crystal  symmetry  case  method  remark  result
pristine MgO(100) surface  -  ligand transfer O* + CH3COCl → O-CO(CH3)* + Cl*, which hands Cl to a top Mg atom (originally bonded to 5 O), 1.41 nm² supercell  transition-state theory on RPBE//r2SCAN+rVV10  not checked against measurements  log10 of the rate of passing over the activation barrier in s⁻¹ per available site, gas reactant at 1 Torr, 150 °C -7.2; log10 of the rate of passing over the activation barrier in s⁻¹ per available site, gas reactant at 1 Torr, 250 °C -5.7; log10 of the rate of passing over the activation barrier in s⁻¹ per available site, gas reactant at 1 Torr, 350 °C -4.7
monoclinic ZrO2  P21/c  Ga on Zr's site next to a vacancy of O, charge +2, spin 1/2, on the O site with 3 Zr at a mean 2.09 Å, about C1 symmetry, nucleus: Zr with 7 O at 2.03 to 2.68 Å, 2.68 Å from the atom with the most spin  DD-PBE0 on HSE06 geometries  the isotropic part is numerically unsure by about 3 MHz; the isotropic part lacks core polarization  isotropic hyperfine parameter a for zirconium-91 2.71 MHz
C_Si near the SiO₂/4H-SiC polar-face interfaces (model 3)  -  4.1 Å inside the a-SiO₂ layer, measured from interface 1 with the Si-face (0001) of 4H-SiC, site bonded to 4 O atoms  TASK  one site in one model; shallow levels aren't counted; includes a wider rearrangement of the stack  stable charge state across the 4H-SiC band gap 0.00 e
NiCl₂* → NiCl* + Cl* on Si-terminated NiSi₂(111) with 15.6 Si/nm² preadsorbed  -  supercell area of 1.15 nm²  harmonic transition-state theory on r2SCAN+rVV10//rev-vdW-DF2  the same calculation in rev-vdW-DF2 missed its lab check on clean surfaces' barriers  log₁₀ of the surface reaction probability per collision from the gas phase at 300 °C 0.0